Calculated properties

crystal; symmetry; case; method; remark; result
antiperovskite Ca₃SnO; -; Bi-for-Sn substitution, 25% Bi doping; vdW-DF-cx; -; computed HOMO-LUMO energy gap ΔEHL 0.000 eV
CsReCl6; R-3; -; PET-OMat-S (machine-learned potential); -; mean atomic volume 31.8 Å3/atom
Cu₂In₃GaTe₈; F222, No. 22; -; r2SCAN; -; "density 5.739 g/cc; average distance from each atom to its closest neighbor 2.637 Å; lattice parameter a 11.93 Å; cell length b 12.07 Å; c-axis length 12.55 Å; mean separation ⟨d⟩ between gallium and its 4 closest neighbors 2.652 Å"
K2NiF4-type strontium orthotitanate; -; Ru-for-Ti substitution, on 1 of 5 sublattice sites; r2SCAN; -; energy of substitution 6.76 eV
Cu7Al; Fm-3m; Ga substituting for Al, 1 in 4; PBEsol; -; DOS near EF (about ±0.4 eV) 0.289 states/eV per atom
CaAg3Ga3; P21/m; (010) surface, 8.7 Å film; HSE06; -; DOS near EF (about ±0.2 eV) 0.352 states/eV per atom
Sc₄ZrTaCo₆; I4/mmm, No. 139; -; optPBE-vdW; -; magnetic moment per atom 0.25 μ_B/atom
EuCuSb; P6₃/mmc, No. 194; Ge-for-Sb substitution, on 1 of 8 sublattice sites; HSE06; -; "near-EF spin polarization 27.79 %; total spin magnetic moment of the cell 55.94 μ_B; highest spin magnetic moment among all atomic sites 6.981 μ_B"
Fe₇Co; P4/mmm, No. 123; -; PBEsol; -; magnetic moment per atom 2.23 μ_B/atom
K₃Ta₂BiO₉; P3̄m1, No. 164; Zr-for-Ta substitution, on 1 of 4 sublattice sites; DD-RSH-CAM; -; "computed HOMO-LUMO energy gap ΔEHL 0.000 eV; highest spin magnetic moment among all atomic sites 0.184 μ_B"
ordered Ta₀.₇₅Nb₀.₂₅Mo; Im3̄m, No. 229; -; PET-OMat-S (machine-learned potential); -; mean atomic volume 16.9 Å3/atom
NbVF₆; Fm3̄m, No. 225; -; r2SCAN; not the ground state; lattice parameter a 8.042 Å